{"compound": "K₂MgBr₂I₂", "space_group": "I4/mmm", "method": "DFT (r2SCAN)", "electron band mass [m_e]": 0.42}
{"compound": "Sc2S2Se", "space_group": "Immm", "method": "DFT (LDA)", "electron band mass [m_e]": 0.39}
{"compound": "Ba₃S₂Te", "space_group": "P3̄m1", "method": "MVS", "electron band mass [m_e]": 0.42}
{"compound": "sodium hexafluoroarsenate", "space_group": "R3̄", "method": "DFT (r2SCAN)", "electron band mass [m_e]": 0.97}
{"compound": "Br₃F", "space_group": "Cmc2₁", "method": "sX-LDA", "electron band mass [m_e]": 0.65}
{"compound": "zinc gallate", "space_group": "Imma", "method": "DFT-PBEsol", "electron band mass [m_e]": 0.22}
{"compound": "Na₂TlInBr₄", "space_group": "P2/m", "method": "DFT (LDA)", "remark": "doubtful", "electron band mass [m_e]": 0.51}
{"compound": "SnB₂O₃F₂", "space_group": "P31m", "method": "hybrid DFT (HSE06)", "electron band mass [m_e]": 1.07}
{"compound": "BAlIn₂N₃P", "space_group": "Amm2", "method": "MGGAC", "electron band mass [m_e]": 0.20}
{"compound": "Ba₂SrGa₂O₆", "space_group": "C2/m", "method": "DFT (r2SCAN)", "electron band mass [m_e]": 0.45}
{"compound": "Na2LaBiSe2S2", "space_group": "P2/m", "method": "DFT (r2SCAN)", "remark": "doubtful", "electron band mass [m_e]": 0.40}
{"compound": "Ba4S3Se", "space_group": "Pm-3m", "method": "SCAN+rVV10", "electron band mass [m_e]": 0.43}
{"compound": "Cd₄Al₂PNO₄", "space_group": "Cm", "method": "TASK", "electron band mass [m_e]": 0.24}
{"compound": "Ba₂MgS₃", "space_group": "Immm", "method": "v2-sregTM", "electron band mass [m_e]": 0.46}
{"compound": "AuGaSe₂", "space_group": "P4̄m2", "method": "HISS", "electron band mass [m_e]": 0.06}
{"compound": "Pb₃Hg₂Se₃Te₂", "space_group": "Cm", "method": "DFT (r2SCAN)", "remark": "doubtful: this method may have relaxed the cell to another structure than the given one", "electron band mass [m_e]": 0.22}
{"compound": "K₂Li₂SSe", "space_group": "P4mm", "method": "MGGAC", "electron band mass [m_e]": 0.39}
{"compound": "RbKNaBi", "space_group": "F4̄3m", "method": "DFT (r2SCAN)", "electron band mass [m_e]": 0.08}
{"compound": "AgAlSiS4", "space_group": "I-4", "method": "r2SCAN+D4", "electron band mass [m_e]": 0.44}
{"compound": "Zn₄S₂SeTe", "space_group": "Pm", "method": "r2SCAN+D3(BJ)", "electron band mass [m_e]": 0.17}
{"compound": "CdAlSbS", "space_group": "R3m", "method": "MGGAC", "electron band mass [m_e]": 0.22}
{"compound": "ordered Sn₀.₁Ge₀.₃Si₀.₆", "space_group": "I4̄m2", "method": "DFT (LDA)", "remark": "doubtful: the gap is so narrow that the bands may be inverted", "electron band mass [m_e]": 0.26}
{"compound": "KNaLi₂Be₄Sb₃P", "space_group": "Cm", "method": "DFT-PBEsol", "electron band mass [m_e]": 0.48}
{"compound": "PbHg₂ZnTe₄", "space_group": "P3m1", "method": "hybrid DFT (HSE06)", "electron band mass [m_e]": 0.11}
{"compound": "La₂GeCN₄F₂", "space_group": "C2/m", "method": "EV93", "electron band mass [m_e]": 1.07}
{"compound": "Na₂ThAs₂", "space_group": "P3̄m1", "method": "DFT (r2SCAN)", "electron band mass [m_e]": 0.63}
{"compound": "KRbTiF4Cl2", "space_group": "Cm", "method": "DFT-PBEsol", "remark": "doubtful", "electron band mass [m_e]": 9.12}
{"compound": "HfSi₃C₄", "space_group": "P4̄m2", "method": "mBEEF", "electron band mass [m_e]": 0.37}
{"compound": "CaBaTi₂O₆", "space_group": "Amm2", "method": "DFT (LDA)", "electron band mass [m_e]": 0.67}
{"compound": "ordered Sr₀.₅Ca₀.₅O₂", "space_group": "C2", "method": "WC", "electron band mass [m_e]": 1.15}
{"compound": "Li₂AcBSe₄", "space_group": "I4̄2m", "method": "DFT-PBEsol", "electron band mass [m_e]": 0.41}
{"compound": "Li₂Ta₂SeS₃", "space_group": "P3m1", "method": "DFT-PBEsol", "electron band mass [m_e]": 0.46}